Crystal	Space group	System	Functional	Remark	Activation energy for Rh-vacancy-mediated diffusion at equilibrium under Rh-rich conditions, referenced to the most stable site [eV]	Activation energy for Rh-vacancy-mediated diffusion at equilibrium under Al-rich conditions, referenced to the most stable site [eV]
cubic AlRh	#221	tin impurity atoms dissolved, rich limits set by the pure elements or spontaneous vacancies, ignoring other compounds	RPBE on r2SCAN geometries	the same calculation in r2SCAN missed its lab check; may not be converged with the cell's size; this route is in doubt	8.44	3.68